Calculated properties

RPBE on r2SCAN geometries gives the Co_Ir defect in cubic Al1 Ir1 [Pm-3m] (remark: not checked against measurements; may not be converged with the cell's size) a solution energy (against bulk Co and bulk Ir) of 0.48 eV.